{"compound": "interstitial O near the interface of SiO2 on the polar faces of 4H-SiC", "system": "0.4 Å into the amorphous SiO2 from interface 2, the C face, (000-1), of 4H-SiC against SiO2, bonded to 1 C + 1 Si at charge +1, bonded to 3 Si at charge -2", "method": "DFT-HSE06", "remark": "one site in one model; one charge is only metastable; this method missed its lab check", "defect level (+1/0) above EV of 4H-SiC [eV]": -1.11, "EC − E(+1/0) for 4H-SiC [eV]": 4.24, "(+1/0) charge transition level above the a-SiO2 VBM [eV]": 1.22, "CTL (+1/0) depth below the a-SiO2 CBM [eV]": 6.25, "defect level (0/-1) above EV of 4H-SiC [eV]": 3.75, "EC − E(0/-1) for 4H-SiC [eV]": -0.61}